Computed values

formula & space group & case & measured & functional & remark & result \\
\hline
ordered Ge0.25Si0.75 & P-4m2, #115 & indium-for-germanium substitution (site 1 of 2), 1/12 substitution & - & mBEEF & doubtful: it includes the strain energy of another functional's geometry & energy of substitution 1.5 eV \\
α-quartz SiO2 & P3221 & Be substituting for Si, 1 in 9 & undoped SiO2 (hexagonal, P3121): band gap 8.9 eV (direct) & B3PW91 & - & calculated largest energy gap near the Fermi level 4.911 eV; calculated occupied-unoccupied gap 2.503 eV; net spin magnetization integrated over the cell 2 μ_B; largest local magnetic moment (spin contribution) 0.428 μ_B \\
CaCo2BP & I4mm & (100) surface, 7.2 Å film & - & HSE12s & doubtful: it includes the strain energy of another functional's geometry & surface energy σ 2.1 J m⁻² \\
Au2AgIn2Sn & P-4m2 & Bi substituting for Sn, 1 in 4 & - & DFT (PBEsol) & - & energy of substitution 0.3 eV \\
Ge4SiC & I-4m2, #119 & neutral carbon vacancy, 30 atoms per supercell & - & r2SCAN meta-GGA & - & average nearest-neighbor outward relaxation at the defect site 0.009 Å; largest host-atom relaxation distance 0.235 Å \\
TlSbTeO6 (11-20) & P312, #149 & slab thickness = 10.6 Å & - & DFT (PBEsol) & - & EA 5.2 eV \\
Rb4CuSi2O7 & P-1 & - & - & r2SCAN meta-GGA & - & a-axis length 6.278 Å; cell length b 7.135 Å; c-axis lattice parameter 7.163 Å \\
Pt3SnSe8 & P-3m1, #164 & neutral platinum vacancy (site 2 of 2), 36 atoms per supercell & - & SCAN+rVV10 & - & near-Fermi-level density of states (DOS, window half-width ≈ 0.4 eV) 0.305 states/eV per atom \\
InSbSe3 & - & isolated sheet & - & r2SCAN meta-GGA & - & a-axis length 4.019 Å; thickness t measured between outermost atomic centres 6.552 Å \\
Sc2FeAl4Ge2 & I4/mmm & - & - & PET-OMat-S (machine-learned potential) & - & wavenumber of the lowest-lying optical phonon at the Brillouin zone centre (negative if imaginary) 90.64 cm-1 \\
EuCrO4 & I41/amd & (100) surface, 3.6 Å film & - & DFT (PBEsol) & - & magnetic moment 1.2 μB/atom \\
CaLaCuSe2Te & Cmcm & As substituting for Te, 1 in 6 & - & HSE06 hybrid DFT & doubtful: the k-mesh, or the interpolation on it, may be too coarse & calculated largest energy gap near the Fermi level 1.071 eV; net spin magnetization integrated over the cell 1 μ_B; largest local magnetic moment (spin contribution) 0.254 μ_B \\
Cu2MgBa (10-10) & P63/mmc, #194 & slab thickness = 7.8 Å & - & HSE12 & - & electron work function 2.8 eV \\
HfTi2VO8 & Immm & - & - & DFT (PBEsol) & - & wavenumber of the lowest-lying optical phonon at the Brillouin zone centre (negative if imaginary) 75.85 cm-1 \\
Zn4Pd2Y (100) & P42/mnm, #136 & slab thickness = 7.3 Å & - & DFT-LDA & doubtful & near-Fermi-level density of states (DOS, window half-width ≈ 0.2 eV) 0.600 states/eV per atom \\
KBO2 & R-3c, #167 & germanium-for-boron substitution, 1/12 substitution & - & MACE-MPA-0 (machine-learned potential) & - & energy of substitution 3.9 eV \\